Calculated properties

aqueous cleavage of the Si-O bond of Si(OH)3-OB(OH)3⁻ (a cluster model of borosilicate glass) by OH⁻ with N(CH3)4⁺, 3 further explicit waters, etchant at 1 mol/L, its parts already together, associative path; ωB97M-V/SMD//B3LYP-D4 (remark: this method missed its lab check); ΔG‡(25 °C, largest rise from reactants or any earlier minimum) 64.0 kJ/mol; log10(k_Eyring/s⁻¹) per bond at 25 °C with 1 mol/L pre-associated etchant 1.6
wet-etch step in which aqueous H2PO4⁻ breaks the W-O bond of the WO3 cluster model WO2(OH)-OWO2OH, 3 further explicit waters, etchant at 1 mol/L, a path on which the metal first binds the new group; ωB97M-V/C-PCM//B3LYP-D4 (remark: this method missed its lab check; the metal has fewer neighbors than in many solids, so may react far more easily than its film; the metal may hold too few waters; ωB97M-V's barriers on metals are below measured ones; forms with a further bridge, which can be much lower, were left out); ΔG‡(25 °C, largest rise from reactants or any earlier minimum) 31.6 kJ/mol; log₁₀(k_TST/s⁻¹) per bond (25 °C, [etchant] = 1 M) 7.3
wet-etch step in which aqueous HF2⁻ breaks the Al-N bond of the AlN cluster model AlCl2(H2O)-NHAl(OH)2(H2O), 3 further explicit waters, etchant at 1 mol/L, a path on which the metal first binds the new group; r2SCAN-D4/SMD//B3LYP-D4 (remark: this method missed its lab check; the metal has fewer neighbors than in many solids, so may react far more easily than its film; the metal may hold too few waters; ωB97M-V's barriers on metals are below measured ones; forms with a further bridge, which can be much lower, were left out); ΔG‡(25 °C, largest rise from reactants or any earlier minimum) 48.6 kJ/mol; log₁₀(k_TST/s⁻¹) per bond (25 °C, [etchant] = 1 M) 4.3
neutral aqueous hydrolysis of Si(OH)2F–OSiH3 (a cluster mimicking SiO2) at the Si–O bond, 1 further explicit water, in pure water, associative path; ωB97M-V/C-PCM//B3LYP-D4 (remark: this method missed its lab check); ΔG‡(25 °C, largest rise from reactants or any earlier minimum) 86.7 kJ/mol; log10 of the Eyring rate constant per bond (s⁻¹) in pure water at 25 °C -2.4
Si–N bond cleavage in Si(NHSiH3)(NH2)2-NHSiH3 (a silicon nitride cluster model) by HF2⁻ with NH4⁺ in aqueous solution, 3 further explicit waters, etchant at 1 mol/L, its parts already together, associative path; PBE0-D3(BJ)/SMD//B3LYP-D4 (remark: this method missed its lab check; probably overstates the barrier, as another protonated group would leave first; ωB97M-V's Si-N barriers are far below those from measured etch rates); ΔG‡(25 °C, largest rise from reactants or any earlier minimum) 47.8 kJ/mol; log10(k_Eyring/s⁻¹) per bond at 25 °C with 1 mol/L pre-associated etchant 4.4
attack of the F⁻ ion on Si(SiH3)3–Br (a cluster mimicking halogen-etched silicon) with Si–Br bond cleavage under aqueous conditions, no further explicit waters, etchant at 1 mol/L, direct path with no adduct; LC-ωPBE-D3(BJ)/SMD//B3LYP-D4 (remark: this method missed its lab check; rough, as its top isn't a saddle; with so few waters the barrier may be far off); ΔG‡(25 °C, largest rise from reactants or any earlier minimum) 24.1 kJ/mol; log₁₀(k_TST/s⁻¹) per bond (25 °C, [etchant] = 1 M) 8.6
the aqueous cleavage of the Si-N bond of Si(NH2)2(OH)-NH2 (a cluster model of silicon nitride) by H2F3⁻, 3 further explicit waters, etchant at 1 mol/L, a second alternative to the lowest path found, associative path; DLPNO-CCSD(T)/CBS//B3LYP-D4 plus ωB97M-V/SMD solvation (remark: this method missed its lab check; ωB97M-V's Si-N barriers are far below those from measured etch rates); ΔG‡(25 °C, largest rise from reactants or any earlier minimum) 35.5 kJ/mol
Si–Sb bond rupture of SiF3–SbH2, a Si:Sb cluster model, by water-solvated HF2⁻, 3 further explicit waters, etchant at 1 mol/L, associative path; LC-ωPBE-D3(BJ)/SMD//B3LYP-D4 (remark: this method missed its lab check); ΔG‡(25 °C, largest rise from reactants or any earlier minimum) 31.9 kJ/mol; log₁₀(k_TST/s⁻¹) per bond (25 °C, [etchant] = 1 M) 7.2
the aqueous oxidation of the Ga-P bond of Ga(OH)2(H2O)-PH2 (a cluster model of GaP) by H2O2, no further explicit waters, etchant at 1 mol/L, an alternative to the lowest path found, multistep oxidation; DLPNO-CCSD(T)/CBS//B3LYP-D4 plus ωB97M-V/SMD solvation (remark: this method missed its lab check; the metal has fewer neighbors than in many solids, so may react far more easily than its film; the metal may hold too few waters; ωB97M-V's barriers on metals are below measured ones); ΔG‡(25 °C, largest rise from reactants or any earlier minimum) 102.7 kJ/mol
H2O2/F⁻-mediated oxidation of the Ge-Ge bond of Ge(GeH3)3-GeH3 (cluster model for Ge) in water, 3 further explicit waters, etchant at 1 mol/L, its parts already together, one-step oxidation; LC-ωPBE-D3(BJ)/SMD//B3LYP-D4 (remark: this method missed its lab check; ωB97M-V's barriers for Ge and SiGe are far above those from measured etch rates); ΔG‡(25 °C, largest rise from reactants or any earlier minimum) 186.0 kJ/mol; log10(k_Eyring/s⁻¹) per bond at 25 °C with 1 mol/L pre-associated etchant -19.8
aqueous Si–Si bond cleavage in SiH2F-SiH3 (a cluster model of silicon) by H2O with the assistance of NH3, 3 further explicit waters, etchant at 1 mol/L, an alternative to the lowest path found, associative path; PBE0-D3(BJ)/SMD//B3LYP-D4 (remark: this method missed its lab check); ΔG‡(25 °C, largest rise from reactants or any earlier minimum) 47.7 kJ/mol
neutral aqueous hydrolysis of SiH2(GeH3)–GeH3 (a cluster mimicking SiGe) at the Si–Ge bond, 1 further explicit water, in pure water, direct path with no adduct; PBE0-D3(BJ)/SMD//B3LYP-D4 (remark: this method missed its lab check; ωB97M-V's barriers for Ge and SiGe are far above those from measured etch rates); ΔG‡(25 °C, largest rise from reactants or any earlier minimum) 141.6 kJ/mol; log10 of the Eyring rate constant per bond (s⁻¹) in pure water at 25 °C -12.0